Within SevenNet-0 (machine-learned potential), AgCuHgSnSe4 (Ama2) is found to have an enthalpy of formation of -0.24 eV atom⁻¹.
AuPd2In2 (I4mm) was studied in rMS-RPBEl, where its density of states within about 0.2 eV of the Fermi energy equals 0.392 states/eV per atom.
LiAg₂PSe₄ (I4̄) was studied in SOGGA, where its enthalpy of formation equals -0.25 eV atom⁻¹.
Within r2SCAN, Zr₃Ti₃N (P1) (under 4.5 GPa) is found to have a longest Zr–neighbour distance in the first coordination sphere of 2.241 angstrom and a volume change of -3.464 %.
Within PET-OMat-S (machine-learned potential), CaLaPt₂Si₄ (Amm2) is found to have a cell volume per atom of 19.4 Å³ per atom.
C7H3IN4 (P21) was studied in rVV10 (remark: without LO-TO splitting), where its highest Γ-point phonon frequency equals 3139 cm-1.
Within r2SCAN, HfTa₂C (Cmmm) (+3% strain along the [100] axis, no transverse cell relaxation) is found to have a theoretical electronic band gap of 0.00 eV.
CuBC₄N₄ (P4̄3m) was studied in PBEsol (remark: doubtful), where its hole conductivity effective mass (directional harmonic mean) equals 3.618 m₀.
Within r2SCAN+D3(BJ), RuO4 (C2/c) (at 2 GPa) is found to have a cell volume per atom of 13.3 Å³ per atom.
Within PBEsol, HfPt₂ (I4/mmm) is found to have a K0 of 218 GPa.
C5H5FBrN (P21/m) was studied in HSE06+D3 (remark: doubtful), where its hole conductivity effective mass (directional harmonic mean) equals 2.603 m₀.
α-NiMoO₄ (C2/m) (biaxially strained by +0.8% in the (001) plane) was studied in HSE06, where its magnetic moment equals 0.33 Bohr magnetons per atom.